Computed values

cubic CuIn4AlO8 (F-43m), neutral indium monovacancy, supercell size: 28 atoms | HSE06 | density of states within about 0.4 eV of the Fermi energy 0.003 states/eV per atom | net spin magnetic moment per cell 3 Bohr magnetons | maximum spin magnetic moment on a single atom 0.952 Bohr magnetons
monoclinic IrPt2S6 (C2/m), neutral sulfur monovacancy (next to 3 Pt), supercell size: 27 atoms | vdW-DF-cx | density of states within about 0.4 eV of the Fermi energy 0.412 states/eV per atom
FeCuO (P4/nmm), sheet, 1 layer | LDA (remark: not the ground state; doubtful) | ΔE_f -0.58 eV per atom
orthorhombic Sc2IrPd3Si4 (C222), nickel substitutional on palladium (4-fold site), site fraction 1/9 | HSE06 | density of states within about 0.4 eV of the Fermi energy 0.326 states/eV per atom
orthorhombic Ag4Al3 (Immm), (100) face, slab thickness = 6.1 Å | HSE06 (remark: doubtful: it includes the strain energy of another functional's geometry) | E_surf 1.00 J/m2
orthorhombic IrNi5PtAg (I2_12_12_1) | PBEsol (remark: doubtful) | net magnetization 0.25 μB/atom
monoclinic CaTiF6 (C2/m), lutetium substitutional on calcium, site fraction 1/4 | r2SCAN | lattice parameter a 10.09 Å | b lattice parameter 5.810 Å | c 5.814 Å | average of the 6 shortest interatomic distances from the doping site 2.141 Å | relative change in volume per atom -0.698 %
tetragonal Hf3ZrC4 (P4/mmm) | r2SCAN | lattice parameter a 3.294 Å | c 9.318 Å
InPb2I5 (Fmmm), neutral Pb vacancy (site 2 of 2), 32-atom cell, from the pure elements | HSE06 (remark: doubtful: it includes the strain energy of another functional's geometry) | ΔE_f 3.22 eV
rhombohedral HfNb3O6 (R-3), arsenic substitutional on oxygen (3-fold site), site fraction 1/24 | SevenNet-0+D3(BJ) (machine-learned potential) | ΔE_sub 5.81 eV
tetragonal Hf4IrAu (P4/mmm), (110) face, slab thickness = 4.6 Å | LDA | density of states within about 0.2 eV of the Fermi energy 1.102 states/eV per atom
rhombohedral InGa3N2Sb2 (R3m) | PBEsol (remark: without LO-TO splitting) | highest optical phonon frequency at Γ 594 cm-1
In4As3Sb (P-4m2), Sn substituting for As (site 2 of 2), 1 in 12 | r2SCAN+D3(BJ) | calculated electronic gap between occupied and empty levels 0.000 eV
rhombohedral SrMg4AgZn2 (R-3m), cadmium substitutional on silver, site fraction 1/4 | HSE06 | density of states within about 0.4 eV of the Fermi energy 0.359 states/eV per atom
trigonal LaPt2PdSi2 (P-3m1) | PET-OMAD-S (machine-learned potential) | Voigt–Reuss–Hill shear modulus 43.58 GPa | Young's modulus (Voigt–Reuss–Hill average) 118.7 GPa | second-order elastic constant C11 235.6 GPa | second-order elastic constant C12 146.7 GPa | second-order elastic constant C13 97.86 GPa | second-order elastic constant C33 167.8 GPa
monoclinic MoNiB2 (P2_1/m), (010) face, slab thickness = 4.5 Å | r2SCAN+rVV10 | work function Φ 4.99 eV
triclinic Mo4S3Te5 (P1), iodine substitutional on sulfur (site 1 of 3), site fraction 1/6 | rev-vdW-DF2 | calculated largest spacing between adjacent energy levels near the Fermi level 0.303 eV | calculated electronic gap between occupied and empty levels 0.000 eV
Ba5Ta4O15 (P-3m1), Na substituting for Ba (site 1 of 3), 1 in 5 | LDA (remark: doubtful) | net spin magnetic moment per cell 0.428 Bohr magnetons | maximum spin magnetic moment on a single atom 0.022 Bohr magnetons
trigonal Hf3Zr3C4N2 (P-3m1), oxygen substitutional on nitrogen, site fraction 1/6 | HSE06 | density of states within about 0.4 eV of the Fermi energy 0.157 states/eV per atom
monoclinic Ag5F3Br2 (C2/m), neutral silver self-interstitial, 30 atoms per supercell, pure elements as reference | r2SCAN | ΔE_f 1.09 eV
tetragonal Au8Ag (I4/mmm), (110) face, slab thickness = 18.3 Å | WC (remark: doubtful: it includes the strain energy of another functional's geometry) | E_surf 1.14 J/m2
monoclinic ZrTi2O6 (C2) | GW (G0W0@r2SCAN) | calculated largest spacing between adjacent energy levels near the Fermi level 6.491 eV | calculated electronic gap between occupied and empty levels 6.491 eV
AlB2-type YSi2, (10-11) face, slab thickness = 7.8 Å | HISS (remark: doubtful) | density of states within about 0.2 eV of the Fermi energy 0.265 states/eV per atom
orthorhombic Nb4AsP3 (Pmm2), molybdenum substitutional on niobium (site 1 of 6), site fraction 1/16 | BLYP (remark: doubtful: it includes the strain energy of another functional's geometry) | ΔE_sub 0.75 eV
ZnGaAlS4 (I-4), Cd substituting for Zn, 1 in 5 | PBEsol | calculated largest spacing between adjacent energy levels near the Fermi level 2.748 eV | calculated electronic gap between occupied and empty levels 2.748 eV
tetragonal Sc8Se7N (I4/mmm), distant dopant pair | HSE06 | density of states within about 0.4 eV of the Fermi energy 0.415 states/eV per atom
tetragonal RhAl8 (I4/mmm), (100) face, slab thickness = 16.8 Å | HSE06 | density of states within about 0.2 eV of the Fermi energy 0.389 states/eV per atom
trigonal Au3Ag5In4 (P3m1), neutral indium monovacancy (site 3 of 4), 48 atoms per supercell, pure elements as reference | r2SCAN+D3(BJ)-ATM | ΔE_f 0.05 eV
rhombohedral LiFePb2O6 (R3) | HSE06 (remark: doubtful: the run may have ended in a false, metastable or unconverged electronic or spin state) | maximum spin magnetic moment on a single atom 1.041 Bohr magnetons
orthorhombic Ge5Si2C (Cmm2), boron substitutional on carbon, site fraction 1/4 | HISS (remark: doubtful) | density of states within about 0.4 eV of the Fermi energy 0.176 states/eV per atom
NiAgIn2 (Imm2), (010) surface, 8.6 Å film | r2SCAN (remark: doubtful: the cells may differ in a second way, such as a distortion that only some of them made, so their differences needn't come from the stated change) | work function Φ 3.92 eV
AgAu3Sn (C2/c) | HISS | calculated energy band gap 0.00 eV